cubic barium titanate (space group Pm-3m) / r2SCAN meta-GGA (remark: doubtful: it includes the strain energy of another functional's geometry) / total energy with respect to the Amm2 structure: 4.49 meV per atom